Task: estimate the transition-state theory on r²SCAN+rVV10 result for the reaction AlMe3 → AlMe2* + Me* (AlMe3 = trimethylaluminium) on clean W(110) surface (in-plane cell area 1.13 nm², pressure of the gas 10 Pa) (remark: this method missed its lab check on sticking probabilities; an upper limit; no saddle was found; other bonds change too).
Answer: log10 of the net rate per site in s⁻¹, ignoring competing reactions (150 °C) 4.5, log10 of the net rate per site in s⁻¹, ignoring competing reactions (250 °C) 4.4, log10 of the net rate per site in s⁻¹, ignoring competing reactions (350 °C) 4.4 and log10 of the net rate per site in s⁻¹, ignoring competing reactions (450 °C) 4.4